Within PBEsol, In4PAs3 [No. 31] is found to have a bulk modulus K of 58 GPa. Within PBEsol, CuPd4O8 [No. 160] is found to have a bulk modulus K of 125 GPa. Fr3YLu2S6 [C2/m] was studied in HISS, where its bulk modulus K equals 48 GPa. Within GFN1-xTB (tight binding), InAlGa2P3As [No. 6] is found to have a bulk modulus K of 69 GPa. Within HSE06, Na3Ag2AuC6 [No. 12] is found to have a bulk modulus K of 40 GPa. chalcopyrite CuInS2 was studied in r2SCAN, where its bulk modulus K equals 74 GPa. In the lab, CuInS2 (I-42d) shows a bulk modulus of 71.1 GPa (chalcopyrite). Bi4O4TeS [No. 65] was studied in MACE-MPA-0 (machine-learned potential), where its bulk modulus K equals 88 GPa. Within PET-MAD-S 1.6 (machine-learned potential), Pd2SiGe5P4 [No. 1] is found to have a bulk modulus K of 92 GPa.